First-principles data

HfPt2Se8Sn (P2/m), -2.4% uniaxial strain along [100] / HSE06+D3(BJ) / calculated direct gap Eg,dir 1.016 eV / E_strained − E_unstrained 4.091 meV atom⁻¹ / uniaxial stress σ (positive in tension) -2.465 GPa